We ran r²SCAN+rVV10 on orthorhombic In2Sn2Bi3 (space group Cmmm, no. 65) and found that its number of 5s electrons per indium atom in filled states is 1.4, its occupied In 5s band center relative to the Fermi level is -4.50 eV, its number of 5p electrons per indium atom in filled states is 1.7, its number of 5s electrons per tin atom in filled states is 1.6, its occupied Sn 5s band center relative to the Fermi level is -6.71 eV and its number of 5p electrons per tin atom in filled states is 2.4.